formula; symmetry; system; method; remark; result
MnSn; P6/mmm; -; r2SCAN; -; "unit-cell edge length a 5.380 Å; length of lattice vector c 4.540 Å; D_calc 7.601 g/cm^3; average nearest-neighbor distance ⟨dNN⟩ 2.710 Å; shortest interatomic distance d_min 2.690 Å"
monoclinic Ga₄SeS₃; Cm; -; HSE06+D3(BJ); doubtful; effective mass of electrons 0.39 mₑ
hexagonal Ta₃V₂N₅ (tantalum vanadium nitride); P6̄m2; -; r2SCAN; -; "unit-cell edge length a 2.873 Å; length of lattice vector c 13.90 Å"
cubic K₃TeH; Pm3̄m; -; HSE06; -; "calculated largest energy gap near the Fermi level 3.874 eV; calculated highest occupied to lowest unoccupied eigenvalue gap 3.874 eV"
tetragonal CePtSi (cerium platinum silicide); I4₁md; (100) surface plane, 4.1-Å-thick slab; GAM; -; density of states within about 0.2 eV of the Fermi energy 5.377 states/eV per atom
orthorhombic ScIn₂N₃ (scandium indium nitride); Immm; V_{Sc}⁰, 30-atom supercell, elemental reference states; PET-OMat-S+D3(BJ) (machine-learned potential); -; formation enthalpy 8.4 eV
rhombohedral BaLaTe₂ (barium lanthanum telluride); R3m; V_{Ba}⁰, simulation box of 28 atoms; r2SCAN; -; "mean outward relaxation of the nearest neighbours around the defect 0.038 Å; largest displacement of a host atom 0.149 Å"
trigonal intermetallic ZrNiAuAl; P3̄m1; -; HSE06; -; calculated band gap 0.0 eV
NiCo2Ge2; P-6m2; (11-20) surface, 5.8 Å film; r2SCAN; not the ground state; γ_surf 1.5 J/m²
monoclinic Mg₂Pb₅S₇ (magnesium lead sulfide); C2/m; Sb_{S} (site 1 of 4), 1/21 substitution; TASK; doubtful: the moment doesn't fit the electron count, so bands are partly filled on this k-mesh; "net μ_spin per cell 0.798 μ_B; largest on-site spin moment 0.133 μ_B"
trigonal CoSe₂ (cobalt selenide); P3̄m1; ultrathin sheet, layer count 3; r2SCAN; -; work function Φ 5.7 eV
orthorhombic intermetallic TaNbNi₂; Imma; -; r2SCAN+rVV10; -; enthalpy of formation -0.2 eV/atom
orthorhombic C₃N; Cmmm; V_{N}⁰, simulation box of 32 atoms; r2SCAN+D3(BJ); -; "mean outward relaxation of the nearest neighbours around the defect -0.609 Å; largest displacement of a host atom 0.609 Å"
wurtzite-stannite Cu₂ZnSnS₄; -; -; HSE06; -; calculated highest occupied to lowest unoccupied eigenvalue gap 1.264 eV
tetragonal intermetallic Zr₃Mn₂Zn(110) slab; P4/mmm; 4.5-Å-thick slab; PBEsol+DMFT; -; "largest local d moment surviving at long times in the paramagnet 1.392 μ_B; max. d-shell μ_inst 2.401 μ_B; mass enhancement m*/m 1.994"
Mn6CN2; P-31m; neutral H interstitial, 27-atom cell; r2SCAN; -; "density of states within about 0.4 eV of the Fermi energy 0.485 states/eV per atom; electron spin polarization in an energy window around EF -10.43 %; net μ_spin per cell 44.94 μ_B; largest on-site spin moment 2.527 μ_B"
tetragonal intermetallic VW₂; I4/mmm; Ti_{V}, 1/9 substitution; r2SCAN; -; density of states within about 0.4 eV of the Fermi energy 0.590 states/eV per atom
monoclinic intermetallic LiMg₃Rh₄Zn₄; Cm; -; r2SCAN+SOC; doubtful: it includes the strain energy of another functional's geometry; enthalpy of formation -0.4 eV/atom
cubic intermetallic YbNi₄Cd; F4̄3m; Fe_{Ni}, 1/16 substitution; OFR2; 4f moments left out; "electron spin polarization in an energy window around EF -17.46 %; largest on-site spin moment 2.732 μ_B"
monoclinic Zn₂Al₂InMnS₈; C2/m; -; r2SCAN; -; "density of states within about 0.4 eV of the Fermi energy 0.103 states/eV per atom; electron spin polarization in an energy window around EF 99.92 %; largest on-site spin moment 3.880 μ_B; energy relative to the composition-weighted average of Zn₂In₃MnS₈ and Zn₂Al₃MnS₈ in their R3̄m forms 12.54 meV per atom"
wolframite-type GaNbO₄(010) slab; -; 11.1-Å-thick slab; WC; doubtful: it includes the strain energy of another functional's geometry; γ_surf 1.3 J/m²
hexagonal Y₂RhSi₃ (yttrium rhodium silicide); P6₃/mmc; Ca_{Y} (next to 12 Si), 1/8 substitution; OFR2; -; density of states within about 0.4 eV of the Fermi energy 0.329 states/eV per atom
Pd2AsTe; P21/c; (010) surface, 16.1 Å film; MS-PBEl; -; density of states within about 0.2 eV of the Fermi energy 0.495 states/eV per atom
cubic Li₄V₄Os₄Sn₃Pb; P4̄3m; -; PET-MAD-S 1.6+D3(BJ) (machine-learned potential); -; "vt (polycrystal) 1.613 km s⁻¹; ΘD (elastic) 222.0 K"
trigonal intermetallic Pu₂TaRh₉(0001) slab; P3̄m1; 20.4-Å-thick slab; HSE06; doubtful: it includes the strain energy of another functional's geometry; γ_surf 1.4 J/m²
tetragonal In₄GaP₅ (indium gallium phosphide); I4̄; (100) surface plane, 13.7-Å-thick slab; r2SCAN; -; CBM depth below vacuum 3.5 eV
rhombohedral Ti₅Pt₅Ge₃Si₂; R3m; -; PBEsol; -; "Hill-averaged shear modulus GH 67.93 GPa; VRH Young's modulus 180.1 GPa; C11 276.2 GPa; C12 127.3 GPa"
triclinic Ge₂Bi₃SbTe₈; P1; Te_{Bi}⁰ (site 1 of 3), simulation box of 28 atoms; HSE06; -; calculated highest occupied to lowest unoccupied eigenvalue gap 0.000 eV
trigonal Hf₅TaC₂ (hafnium tantalum carbide); P3m1; Hᵢ⁰, simulation box of 32 atoms; r2SCAN; -; density of states within about 0.4 eV of the Fermi energy 0.679 states/eV per atom
triclinic Ga₆Al₂N₅As₃; P1; -; HSE12s; -; density of states within about 0.4 eV of the Fermi energy 0.026 states/eV per atom
cubic MnRhSb (manganese rhodium antimonide); F4̄3m; (110) surface plane, 6.4-Å-thick slab; WC; -; "density of states within about 0.2 eV of the Fermi energy 0.856 states/eV per atom; largest on-site spin moment 3.852 μ_B"
Ni2Sn3; -; (0001) film, about 12 Å thick, with Al for the outermost Sn; r2SCAN; doubtful; density of states within about 0.2 eV of the Fermi energy 0.444 states/eV per atom